First-principles data

Compound & Space group & System & Theory & Remark & Result & lab value \\
\hline
HfScCu & I4mm & - & PET-MAD-S 1.6 (machine-learned potential) & - & elastic constant C44 58.06 GPa; Poisson's ratio (Hill average) 0.296; longitudinal speed of sound in a polycrystal 4.026 km/s; transverse speed of sound in a polycrystal 2.168 km/s; elastic Debye temperature 270.6 K & - \\
Ca$_3$HfZr$_2$N$_6$ & C2/m & - & HSE06 & - & calculated band gap 1.4 eV & - \\
Cu3N & Pm-3m & +1.5% uniaxial strain along [111] & CAM-B3LYP & - & calculated band gap 3.7 eV & unstrained Cu3N (Pm-3m): band gap = 1.75 eV \\
Cs2KMoBrF5 & I4mm & +3% biaxial strain in the (001) plane, other dimensions held & HSE06 & - & lowest optical phonon at the zone centre (negative if imaginary) 47.66 cm⁻¹ & - \\
Na3VS2Se2 & Cmm2 & - & vdW-DF2 & - & formation energy -1.1 eV per atom & - \\
HfZr$_5$Rh$_4$Cu$_2$ & I4mm & +3% biaxial strain in the (110) plane & PET-OMat-S (machine-learned potential) & - & volume 18 Å³ per atom & - \\
KCuCl$_2$ & R$\bar{3}$m & +2% biaxial strain in the (0001) plane & r²SCAN & without LO-TO splitting & highest zone-center phonon frequency 411 cm⁻¹ & - \\
CdHgZn2S4 & Cm & at 6 GPa & HSE06 & - & calculated band gap 2.2 eV & - \\
HfTaGa & P4/nmm & - & SevenNet-l3i5 (machine-learned potential) & without LO-TO splitting & highest zone-center phonon frequency 216 cm⁻¹ & - \\
4H-SnS2 & P63mc & - & r2SCAN+D3(BJ) & - & lattice constant a 3.658 Å; lattice constant c 11.89 Å; density 4.405 g/cm³; mean distance to the nearest neighbour 2.568 Å; shortest distance from Sn to its first shell of neighbours 2.568 Å; longest distance from Sn to its first shell of neighbours 2.569 Å & a = 3.649 Å (C27 polytype); SnS2 (hexagonal, P-3m1): density = 4.5 g/cm³ \\
Ca$_2$InNi$_2$ & Immm & - & LDA & without LO-TO splitting & highest zone-center phonon frequency 217 cm⁻¹ & - \\
Pt$_2$ZrS$_4$Te$_2$ & P3m1 & - & optB88-vdW & - & formation energy -0.8 eV per atom & - \\
InGa$_3$Sb$_4$ & P3m1 & - & r²SCAN & - & lowest optical phonon at the zone centre (negative if imaginary) 31.87 cm⁻¹; mean lattice thermal conductivity at 300 K 13.80 W/(m K); lattice thermal conductivity across the c axis at 300 K 15.23 W/(m K); mean lattice thermal conductivity at 300 K with a single isotope of each element 14.00 W/(m K) & - \\
BaSrO$_4$ & Cmmm & - & r2SCAN+D4 & - & lowest optical phonon at the zone centre (negative if imaginary) -81.81 cm⁻¹; mean electronic relative permittivity 3.245; long-wavelength refractive index (mean over directions) 1.802 & - \\
Ni$_2$PtMn & P4/mmm & on the lattice of Ni2PtPd & SCAN & - & calculated band gap 0.0 eV & - \\
K$_2$AlGaTe$_4$ & I$\bar{4}$2m & - & LDA & - & mean electron effective mass 0.27 electron masses & - \\
CaCuSi$_2$ & P6$_3$/mmc & - & r2SCAN+rVV10 & - & volume 18 Å³ per atom & - \\
D022 NbAl$_3$ & - & - & HSE06 & doubtful: it includes the strain energy of another functional's geometry & formation energy -0.5 eV per atom & - \\
NdInO & P4/nmm & - & PBEsol+SOC & - & density of states within about 0.4 eV of the Fermi level 2.081 states/eV per atom; largest spin moment on one atom 2.919 μB; largest orbital moment on one atom, in size 2.137 μB & - \\
Ga$_7$PAs$_4$Sb$_2$ & R3m & - & PET-MAD-S 1.6 (machine-learned potential) & - & formation energy -0.4 eV per atom & - \\
SrAgBr$_6$ & P$\bar{1}$ & - & r²SCAN & - & density of states within about 0.4 eV of the Fermi level 0.320 states/eV per atom & - \\
BaAg$_2$InSn & I$\bar{4}$m2 & - & r²SCAN & - & resistivity from phonons at 300 K (in the basal plane) 20.83 μΩ cm; resistivity from phonons at 300 K (along c) 49.79 μΩ cm; electron-phonon coupling constant λ 0.588; electrons' mean free path at 300 K 5.811 nm & - \\
SnGeSeTe & Pmc2$_1$ & - & rVV10 & - & bulk modulus 26 GPa & - \\
Pb$_3$S$_2$Se & I4/mmm & at 2 GPa & r²SCAN & - & volume 27 Å³ per atom & - \\